Calculations on Cd substituting for In (next to 3 P and 1 Sb) in In3Al3P5Sb in Pm (1 in 6) with r2SCAN meta-GGA yield a substitution energy of 0.64 eV.
With AM05, we obtain for neutral antisite antimony on the iron sublattice (Sb_{Fe}) in skutterudite BaFe4Sb12 (34-atom cell, from the pure elements) (remark: doubtful: it includes the strain energy of another functional's geometry) a defect formation energy of 0.94 eV.